BaAsS3 [P21/c] / r2SCAN+rVV10 shifted to the HSE06 gap / refractive index at 589 nm (along b) 2.40 / refractive index at 589 nm (nearly perpendicular to the bc plane) 2.43 / refractive index at 589 nm (at 9° from c) 2.46
Y<sub>2</sub>CuInSe<sub>4</sub> [Cmcm] / r2SCAN+rVV10 shifted to the HSE06 gap / refractive index at 589 nm (along a) 3.30 / refractive index at 589 nm (along b) 3.10 / refractive index at 589 nm (along c) 3.21
BiAlSe [P2<sub>1</sub>/m] / r2SCAN+rVV10 shifted to the HSE06 gap / refractive index at 589 nm (along b) 3.44 / refractive index at 589 nm (at 43° from a) 3.48 / refractive index at 589 nm (at 28° from c) 3.82
MgHg3Te4 [Pmn21] / r2SCAN+rVV10 shifted to the HSE06 gap / refractive index at 589 nm (along a) 3.37 / refractive index at 589 nm (along b) 3.34 / refractive index at 589 nm (along c) 3.30